{"formula": "amorphous InGaZnO4 (cooled at 3 K/ps)", "case": "O atom (bonded to 1 In, 2 Ga and 1 Zn at 1.90 to 2.34 Å), defect-free, quenched sample 7", "xc": "HSE06 on r2SCAN geometries", "remark": "such values missed their lab check; a learned potential made the glass", "quadrupole coupling C_Q of ¹⁷O [MHz]": -0.79}
{"formula": "amorphous multicomponent oxide with In, Ga and Zn cations in a mole ratio of 5:1:6", "case": "O atom (bonded to 2 In and 2 Zn; 3.02 Å from the defect) at an O vacancy (charge +2; the missing O was bonded to 2 In and 2 Zn; nearest metals Zn at 2.3 Å, In at 2.4 Å, Zn at 2.5 Å, In at 2.6 Å and Zn at 3.0 Å)", "xc": "LAK on r2SCAN geometries", "remark": "such values missed their lab check; a learned potential made the glass", "quadrupole coupling C_Q of ¹⁷O [MHz]": 1.84}
{"formula": "a-InZnO (In:Zn = 1:3)", "case": "O atom (bonded to 1 In and 3 Zn; 3.83 Å from the defect) at an O vacancy (charge +2; the missing O was bonded to 1 In and 3 Zn; nearest metals Zn at 2.0 Å, Zn at 2.3 Å, In at 2.6 Å, Zn at 2.7 Å and Zn at 3.3 Å)", "xc": "r²SCAN", "remark": "such values missed their lab check; a learned potential made the glass", "quadrupole coupling C_Q of ¹⁷O [MHz]": -1.05, "field-gradient asymmetry η": 0.88}
{"formula": "amorphous multicomponent oxide with In, Ga and Zn cations in a mole ratio of 10:1:1", "case": "O atom (bonded to 2 In and 1 Ga at 1.84 to 2.13 Å), quenched structure 1, no defects", "xc": "HSE06 on r2SCAN geometries", "remark": "such values missed their lab check; a learned potential made the glass", "quadrupole coupling C_Q of ¹⁷O [MHz]": 3.51}